{"formula": "Si vacancy on the Si-terminated (001) surface of C11b MoSi₂", "case": "without reconstruction, thermodynamically most stable termination", "xc": "GGA-PBEsol", "remark": "not checked against measurements; this ideal face wouldn't be stable in equilibrium; may not be converged with the cell's size", "ΔE_f^eff vs. stoichiometric bulk at 300 °C [eV]": 0.41}